{"formula": "conversion of aqueous [Sc(H2PO4)(H2O)5]²⁺ to [Sc(H2PO4)2(H2O)4]⁺ by uptake of H2PO4⁻ and loss of H2O", "case": "ligand, in any protonation state: phosphate", "xc": "ωB97M-V/C-PCM//B3LYP-D4 with no outer waters", "remark": "the same calculation in ωB97M-V/SMD missed its lab check", "log10 of the complex formation constant at 25 °C": 15.7}
{"formula": "hydroxyl-covered monoclinic HfO2(-111) with OH densities of 2.3 nm⁻² (terminal) and 2.3 nm⁻² (bridging)", "case": "surface Hf atom (bonded to 7 O and H; 2.0 Å below the adsorbate-free surface's top heavy atom) beside intact adsorbed SiH3(NEt2), θ = 0.76 nm⁻²", "xc": "PBEsol ΔSCF on r2SCAN+rVV10 geometries", "remark": "its lab check passed, but had no case like this; less sure for a transition metal in a compound", "Hf 4f7/2 core-level shift with respect to the substrate line [eV]": 0.06}
{"formula": "amorphous Zr2Al2O7", "case": "one H2 molecule, at one cell's bottleneck, in a ring of 2 Al, 3 Zr and 5 O atoms, centred 1.23 Å from the nearest atom of the undisturbed glass, closest contact H to O 1.71 Å", "xc": "rev-vdW-DF2 on r2SCAN+rVV10 geometries", "remark": "not checked against measurements; a learned potential made the glass; bonds of the glass change; for the intact gas, which may also react with the glass; one of the path's saddles is unconfirmed, so the barrier may be too low; a lower path may be missing", "permeation activation energy E_P (maximum along the most favorable pathway through the glass, measured from the free gas) [eV]": 2.38, "migration energy E_m (deepest site to the peak of the lowest-barrier path across the glass) [eV]": 1.91}
{"formula": "splitting of CF3C(O)CC(CF)O* into co-products CF3C(O)CCO* and CF* on the (100) face of rhodium", "xc": "RPBE//rev-vdW-DF2", "remark": "not checked against measurements", "reaction energy with each species adsorbed separately [eV]": -0.45}
{"formula": "non-crystalline In–Ga–Zn oxide with [In]:[Ga]:[Zn] = 3:2:1", "case": "O atom (bonded to 2 In and 1 Ga; 3.37 Å from the defect) at an O vacancy with one H 2.0 Å away (charge -1; as H on metal; the missing O was bonded to 3 In and 1 Ga; the metals nearest to the vacant site are Ga at 1.8 Å, In at 1.8 Å, In at 2.2 Å, In at 2.4 Å and Ga at 3.8 Å)", "xc": "r²SCAN", "remark": "such values missed their lab check; a learned potential made the glass; it may ionize in a larger cell; metals trap two of the electrons, and in HSE06 such forms are almost never as stable as charge +1", "¹⁷O quadrupolar coupling constant C_Q [MHz]": 6.01, "quadrupole asymmetry parameter η": 0.31}
{"formula": "diamond cubic silicon", "sg": "Fd-3m, no. 227", "case": "Bi_{Si}–Zn_{Si} center, minimum-energy configuration at every charge state", "xc": "HSE", "minimum eigenvalue of the elastic dipole tensor P(q = -1), electron chemical potential at the VBM (positive for a defect that expands the host) [eV]": 9.1, "median eigenvalue of P_ij for q = -1 and E_F = E_v (positive = lattice expansion) [eV]": 10.6, "highest elastic dipole principal value for the defect with charge -1, Fermi level at the top of the valence band (expansion positive) [eV]": 10.6}
{"formula": "aqueous oxidation of the Si-H bond of Si(CH3)3-H (a cluster model of hydrogen-rich SiC or SiCO) by H2O2", "case": "microsolvated by 3 additional waters, 1 mol/L etchant, concerted oxidation", "xc": "ωB97M-V/SMD//B3LYP-D4", "remark": "this method missed its lab check; the change with temperature is unreliable; B3LYP-D4 and ωB97M-V disagree, so the saddle may be misplaced; probably too high, as this functional overestimates saddles with a long O-O bond", "Gibbs energy of activation at 80 °C taken as the largest increase from the reactants or any preceding minimum [kJ mol⁻¹]": 174.1, "per-bond log10 TST rate (rate in s⁻¹) for 1 M etchant at T = 80 °C": -12.9}
{"formula": "CoCp(CO)2 adsorbed on fluorinated bixbyite In2O3(111), with 3.4 bridging F per nm²", "case": "non-dissociative adsorption, θ = 0.56 nm⁻²", "xc": "rev-vdW-DF2//r2SCAN+rVV10", "remark": "not checked against measurements", "E_ads (negative for stable adsorption) [eV]": -0.84}
{"formula": "an O vacancy near the interface of HfO2 on Si(001)", "case": "1.1 Å into the amorphous HfO2 from interface 1, the upper (001) face of Si against HfO2", "xc": "r²SCAN", "remark": "one site in one model; shallow levels aren't counted", "charge state stable for all Fermi levels in the Si band gap [e]": 0.00}
{"formula": "α-cristobalite SiO2(101) surface with 4.9 single silanol groups per nm²", "case": "band of the O-H stretch of hydrogen-bonded OH bonded to Si (one mode per cell) at the reacting site before the step Ga-O-H* + HfCl4 → Ga-O-HfCl3* + HCl (earlier: GaMe3 binds at O-H and loses Me as CH4, then H2O replaces the grafted group's Me with OH, releasing CH4 (twice)), cell area 1.6 nm²", "xc": "rev-vdW-DF2", "average bond length for the stretching mode [Å]": 0.984}
{"formula": "heavily B-doped ZnO (P6₃mc) at a doping level of 5.9×10²⁰ cm⁻³ (1.39% of Zn replaced)", "case": "neutral dopants in a periodic supercell, undoped r2SCAN lattice parameters, without SOC", "xc": "LAK on r2SCAN geometries", "remark": "the same calculation in HSE06 missed its lab check", "Burstein–Moss shift ΔE_BM (undoped host, rigid bands, same electron concentration) [eV]": 0.923, "m*_e,opt of the undoped host in the RBA at matched carrier density [m₀]": 0.398, "ħω_p (unscreened, undoped host in the RBA, equal electron density) [eV]": 1.43}
{"formula": "amorphous Ga-Zn-O with Ga:Zn = 5:1", "case": "Zn atom (neighbours O at 1.90, 1.95 and 1.98 Å; nearest metal Ga at 3.02 Å; 2.55 Å from the defect) at interstitial H (charge +1; as a hydroxyl; nearest metals Ga at 2.3 Å, Ga at 2.5 Å, Zn at 2.6 Å, Ga at 2.6 Å and Zn at 3.1 Å)", "xc": "LAK on r2SCAN geometries", "remark": "such values missed their lab check; a learned potential made the glass", "⁶⁷Zn quadrupolar coupling constant C_Q [MHz]": 38.0, "quadrupole asymmetry parameter η": 0.28}
{"formula": "AsH3 on anatase TiO2(101) with a fluorinated surface of 5.2 terminal F and 5.2 bridging F per nm²", "case": "non-dissociative adsorption, θ = 0.86 nm⁻²", "xc": "r2SCAN+rVV10", "net Bader charge of the adsorbate [e]": 0.04, "vacuum energy level shift on adsorption [eV]": -0.12}
{"formula": "wurtzite aluminum nitride", "sg": "P6_3mc, no. 186", "case": "C_{N}–Zr_{Al} center, charge -1, spin 1/2, about Cs symmetry, nucleus: N with 3 Al at 1.84 to 1.88 Å and 1 Zr at 2.09 Å, 2.09 Å from the atom with the most spin, mean of 2 alike", "xc": "r2SCAN on HSE06 geometries", "¹⁴N nuclear quadrupole coupling constant [MHz]": -0.94, "Voronoi atomic spin population ρ [electrons]": 0.048}
{"formula": "vacuum-separated ZrO2 (001) slab containing 6 cation layers and constructed from the monoclinic structure (space group P21/c)", "case": "2×1 cell, bare, 1 Hf_Zr per 54 Å² cell, dopants in the middle layers", "xc": "one-shot HSE06 on r2SCAN+rVV10 orbitals and geometries", "remark": "not checked against measurements; the k-mesh can miss a band edge", "mean ionization potential (IP) of the top and bottom surfaces [eV]": 8.86, "electron affinity averaged over both surfaces [eV]": 3.34, "calculated E_gap (counting any surface states) [eV]": 5.52}
{"formula": "4H-silicon carbide", "case": "Ag_{Si} center, 4H polytype, charge -2, spin 1/2, on the hexagonal site of Si, about C1 symmetry, nucleus: Si with 4 C at 1.81 to 1.90 Å, 1.81 Å from the atom with the most spin, mean of 2 alike", "xc": "DD-PBE0 on HSE06 geometries", "Voronoi atomic spin population ρ [electrons]": 0.003}